DFT results

## In4PAsSb2 (Pmm2)
PET-OMat-S (machine-learned potential) results
mean atomic volume: 32.1 Å³/atom